DFT results

Formula	Space group	Case	Functional	Remark	Result
K2NaBr3	Immm	-	PBEsol	-	static dielectric constant 8.0
Mn₃HgTe₄	No. 160	-	r2SCAN+rVV10	not the ground state; doubtful: it includes the strain energy of another functional's geometry	heat of formation -0.42 eV atom⁻¹
Cs₂HgI	No. 63	-	HISS	doubtful	mean density of states in a window of roughly ±0.2 eV centred on EF 0.427 states/eV per atom
Nb2WVC4	P3m1	-	PBEsol	-	cell volume per atom 10.5 Å^3/atom
Pd₅Sn₇	No. 107	-3% uniaxial strain parallel to [100]	PBEsol	-	cell volume per atom 20.5 Å^3/atom
NbSnS₂Se₂	No. 164	+2.4% equibiaxial strain in (0001)	rVV10	without LO-TO splitting	highest optical phonon frequency at Γ 320 1/cm
Cd6S5Te	P3m1	-	LC-ωPBE	-	theoretical Eg 5.34 eV
RbClF₂	No. 166	-	HSE06	-	theoretical Eg 5.33 eV
Ag₂CdGeTeSe₃	No. 8	-	MACE-MPA-0 (machine-learned potential)	-	heat of formation -0.29 eV atom⁻¹
Al₄PAsSb₂	No. 25	-	PET-OMat-S (machine-learned potential)	-	wavenumber of the lowest-lying optical phonon at the Brillouin zone centre (negative if imaginary) 57.66 1/cm; orientation-averaged phonon thermal conductivity at 300 K 20.26 W/(m·K); Tr(κL)/3 at 300 K with zero isotopic mass variance 20.48 W/(m·K)
Nb₄ZnAlN₂	No. 187	-	PBEsol	-	wavenumber of the lowest-lying optical phonon at the Brillouin zone centre (negative if imaginary) 75.96 1/cm; phonon-limited basal-plane resistivity at 300 K 32.98 μΩ·cm; 300 K lattice-scattering resistivity along c 70.26 μΩ·cm; electron-phonon coupling parameter 0.565; 300 K electron mean free path 3.731 nm
TiIn	Pmma	-	MN15-L	-	⟨vF⟩ 2.516 10⁵ m/s
HfTa₂Nb₂	No. 12	-	HSE06	without LO-TO splitting	highest optical phonon frequency at Γ 168 1/cm
Ga₇NAs₆	No. 146	-	r2SCAN	-	cell volume per atom 20.7 Å^3/atom
Li₂SrTiO₄	No. 121	-	PBEsol	without LO-TO splitting	highest optical phonon frequency at Γ 711 1/cm
TiZr2S2Se4	C2/m	+0.75% biaxial strain in the (010) plane	r2SCAN+D3(BJ)	-	cell volume per atom 23.7 Å^3/atom
HfCuGeSi	P4/nmm	-	LDA	-	mean density of states in a window of roughly ±0.2 eV centred on EF 0.397 states/eV per atom
Ge₂Si₂C	No. 160	+2.4% equibiaxial strain in (0001)	r2SCAN	-	lattice strain perpendicular to the (0001) planes -0.844 %
BeCdSn₂Bi₄	No. 82	-	r2SCAN	-	wavenumber of the lowest-lying optical phonon at the Brillouin zone centre (negative if imaginary) 31.06 1/cm
CuGaSTe	No. 24	-	PET-OMAD-S (machine-learned potential)	-	wavenumber of the lowest-lying optical phonon at the Brillouin zone centre (negative if imaginary) 52.05 1/cm
YBiO₄	No. 13	-	LDA	doubtful	cell volume per atom 12.7 Å^3/atom
Ge₃Si	No. 160	+1% equibiaxial strain in (0001)	LDA	-	elastic strain energy 2.438 meV per atom; mean in-plane stress (negative in compression) 1.740 GPa
BeCdSn2Sb4	I-42m	-	MGGAC	-	harmonic average of the effective mass of holes over crystal directions 0.164 m₀
GaSiIO₆	No. 149	-	PBEsol	-	c13 149.4 GPa; c33 318.3 GPa; c44 110.7 GPa; Poisson's ratio (Hill) 0.319; longitudinal sound speed in the polycrystalline material 7.586 km/s; polycrystalline transverse sound velocity 3.910 km/s